NbRh₂ in Fd3̄m (on the lattice of NbCo2) was studied in PET-OMat-S (machine-learned potential), where its longitudinal speed of sound in a polycrystal equals 8.316 km/s, its transverse speed of sound in a polycrystal equals 4.195 km/s and its elastic Debye temperature equals 601.1 K.
Within SevenNet-l3i5 (machine-learned potential), CaTiS3 in Pm-3m is found to have a longitudinal speed of sound in a polycrystal of 6.457 km/s, a transverse speed of sound in a polycrystal of 3.033 km/s and an elastic Debye temperature of 365.3 K.
Within r2SCAN, CaCoNiSn₂ in I4̄m2 is found to have a longitudinal speed of sound in a polycrystal of 4.092 km/s, a transverse speed of sound in a polycrystal of 1.965 km/s and an elastic Debye temperature of 240.6 K.
Within MACE-MPA-0 (machine-learned potential), CaPb₃ in Pm3̄m is found to have a longitudinal speed of sound in a polycrystal of 2.476 km/s, a transverse speed of sound in a polycrystal of 1.283 km/s and an elastic Debye temperature of 137.1 K.
Cs3RbI4 in Im-3m was studied in PET-MAD-S 1.6 (machine-learned potential), where its longitudinal speed of sound in a polycrystal equals 2.296 km/s, its transverse speed of sound in a polycrystal equals 1.360 km/s and its elastic Debye temperature equals 123.9 K.
Within r²SCAN+rVV10, HfRh₃B in Pm3̄m is found to have a longitudinal speed of sound in a polycrystal of 5.781 km/s, a transverse speed of sound in a polycrystal of 3.080 km/s and an elastic Debye temperature of 428.3 K.
Within PET-OMat-S (machine-learned potential), AlMo₃ in Fm3̄m is found to have a longitudinal speed of sound in a polycrystal of 5.829 km/s, a transverse speed of sound in a polycrystal of 2.548 km/s and an elastic Debye temperature of 343.5 K.
Sr₃GeS in Pm3̄m was studied in MACE-MPA-0 (machine-learned potential), where its longitudinal speed of sound in a polycrystal equals 3.529 km/s, its transverse speed of sound in a polycrystal equals 2.144 km/s and its elastic Debye temperature equals 214.1 K.
Fe₂PtMnNi₄ in P4/mmm was studied in PBEsol, where its longitudinal speed of sound in a polycrystal equals 5.527 km/s, its transverse speed of sound in a polycrystal equals 2.984 km/s and its elastic Debye temperature equals 439.6 K.
Within PET-OMat-S (machine-learned potential), BaCrSe₃ in Pm3̄m (on the lattice of BaMoSe3) is found to have a longitudinal speed of sound in a polycrystal of 3.175 km/s, a transverse speed of sound in a polycrystal of 1.237 km/s and an elastic Debye temperature of 141.0 K.
Sm₃InO in Pm3̄m was studied in MACE-MPA-0 (machine-learned potential), where its longitudinal speed of sound in a polycrystal equals 4.134 km/s, its transverse speed of sound in a polycrystal equals 2.360 km/s and its elastic Debye temperature equals 271.0 K.
TiMnCo₄ in F4̄3m was studied in MACE-MPA-0 (machine-learned potential), where its longitudinal speed of sound in a polycrystal equals 5.812 km/s, its transverse speed of sound in a polycrystal equals 3.054 km/s and its elastic Debye temperature equals 440.6 K.
Ca2Ru3O8 in C2/m was studied in PBEsol, where its longitudinal speed of sound in a polycrystal equals 6.307 km/s, its transverse speed of sound in a polycrystal equals 3.064 km/s and its elastic Debye temperature equals 446.2 K.
Within PBEsol, SrPbGe₂O₆ in Fm3̄m is found to have a longitudinal speed of sound in a polycrystal of 6.526 km/s, a transverse speed of sound in a polycrystal of 3.864 km/s and an elastic Debye temperature of 569.8 K.
Within MACE-MPA-0 (machine-learned potential), LiMgPtBi in F4̄3m (on the lattice of LiMgPtSb) is found to have a longitudinal speed of sound in a polycrystal of 3.465 km/s, a transverse speed of sound in a polycrystal of 1.341 km/s and an elastic Debye temperature of 174.4 K.
Within SG4, RhZn₇ in Fm3̄m is found to have a longitudinal speed of sound in a polycrystal of 4.653 km/s, a transverse speed of sound in a polycrystal of 2.286 km/s and an elastic Debye temperature of 320.1 K.
Within r2SCAN, B₂Al₂P₃Sb in Cm is found to have a longitudinal speed of sound in a polycrystal of 7.640 km/s, a transverse speed of sound in a polycrystal of 4.593 km/s and an elastic Debye temperature of 581.5 K.
L12 AgCu₃ in Pm3̄m (on the lattice of PdCu3) was studied in HSE06, where its longitudinal speed of sound in a polycrystal equals 4.737 km/s, its transverse speed of sound in a polycrystal equals 2.284 km/s and its elastic Debye temperature equals 326.7 K.
Sn₃P₄ in P4̄3m (on the lattice of Ge3P4) was studied in PET-OMat-S (machine-learned potential), where its longitudinal speed of sound in a polycrystal equals 4.717 km/s, its transverse speed of sound in a polycrystal equals 2.356 km/s and its elastic Debye temperature equals 286.1 K.
Within r2SCAN, MnAl₂ in P4/mmm is found to have a longitudinal speed of sound in a polycrystal of 7.071 km/s, a transverse speed of sound in a polycrystal of 4.389 km/s and an elastic Debye temperature of 568.5 K.
Within vdW-DF2, MnRh₂S₄ in Fd3̄m is found to have a longitudinal speed of sound in a polycrystal of 5.187 km/s, a transverse speed of sound in a polycrystal of 2.781 km/s and an elastic Debye temperature of 344.5 K.
BeZn₃TeS₃ in Amm2 was studied in PBEsol, where its longitudinal speed of sound in a polycrystal equals 5.172 km/s, its transverse speed of sound in a polycrystal equals 2.818 km/s and its elastic Debye temperature equals 345.5 K.
LuFeNO in P4/mmm was studied in PBEsol, where its longitudinal speed of sound in a polycrystal equals 5.757 km/s, its transverse speed of sound in a polycrystal equals 3.340 km/s and its elastic Debye temperature equals 490.5 K.
Fe₃Ir₁₃ in Amm2 was studied in r2SCAN, where its longitudinal speed of sound in a polycrystal equals 5.312 km/s, its transverse speed of sound in a polycrystal equals 3.019 km/s and its elastic Debye temperature equals 415.3 K.